Calculated properties

## beta-gallium(III) oxide (C2/m), substitutional tin on the gallium site neighboring a missing gallium atom, charge 0, spin 1, on the Ga site with 4 O at a mean 1.84 Å and the Ga site with 4 O at a mean 1.84 Å, about C2h symmetry, nucleus: Ga with 4 O at 1.82 to 1.86 Å, 4.28 Å from the atom with the most spin, mean of 2 alike
HSE06 results
remark: the isotropic part lacks core polarization
isotropic ⁶⁹Ga hyperfine coupling a: -2.10 MHz
axial ⁶⁹Ga hyperfine coupling b (A∥ = a + 2b): 0.13 MHz

## gallium arsenide (GaAs), substitutional boron on the gallium site neighboring substitutional oxygen on the arsenic site, charge 0, spin 1/2, about C3v symmetry, nucleus: Ga with 4 As at 2.44 to 2.49 Å, 3.9 Å from the atom with the most spin, mean of 6 alike
HSE06 results
remark: this charge is never the stable one; the isotropic part lacks core polarization
isotropic ⁶⁹Ga hyperfine coupling a: 48.5 MHz
axial ⁶⁹Ga hyperfine coupling b (A∥ = a + 2b): 1.51 MHz

## gallium nitride (GaN), substitutional calcium on the gallium site, charge 0, spin 1/2, about Cs symmetry, nucleus: Ga with 4 N at 1.93 to 1.96 Å, 1.96 Å from the atom with the most spin, mean of 2 alike
PBEsol on HSE06 geometries results
remark: the isotropic part lacks core polarization
isotropic ⁶⁹Ga hyperfine coupling a: -55.3 MHz
axial ⁶⁹Ga hyperfine coupling b (A∥ = a + 2b): 2.33 MHz

## monoclinic zirconium dioxide (P2_1/c), substitutional gallium on the zirconium site neighboring substitutional niobium on the zirconium site, charge -1, spin 1/2, about C1 symmetry, nucleus: Ga with 5 O at 1.93 to 2.09 Å, part of the defect, 3.15 Å from the atom with the most spin
HSE06 results
remark: the isotropic part lacks core polarization
isotropic ⁶⁹Ga hyperfine coupling a: 105 MHz
axial ⁶⁹Ga hyperfine coupling b (A∥ = a + 2b): 1.05 MHz

## α-aluminum oxide (R-3c), substitutional carbon on the oxygen site neighboring substitutional gallium on the aluminum site, charge +3, spin 1/2, about C1 symmetry, nucleus: Ga with 5 O at 1.91 to 2.05 Å and 1 C at 2.12 Å, part of the defect, 2.12 Å from the atom with the most spin
PBEsol on HSE06 geometries results
remark: the isotropic part lacks core polarization
isotropic ⁶⁹Ga hyperfine coupling a: 142 MHz
axial ⁶⁹Ga hyperfine coupling b (A∥ = a + 2b): 18.5 MHz

## InGaZnO4 (P2/m), Zn on Ga's site next to a vacancy of O, Ga and Zn ordered in rows, charge 0, spin 1/2, on the O site with 2 Ga and 2 Zn at a mean 1.99 Å, about Cs symmetry, nucleus: Ga with 5 O at 1.86 to 2.17 Å, 3.35 Å from the atom with the most spin, mean of 2 alike
DD-PBE0 on HSE06 geometries results
remark: this charge is never the stable one; the isotropic part lacks core polarization
isotropic ⁶⁹Ga hyperfine coupling a: 29.7 MHz
axial ⁶⁹Ga hyperfine coupling b (A∥ = a + 2b): 0.83 MHz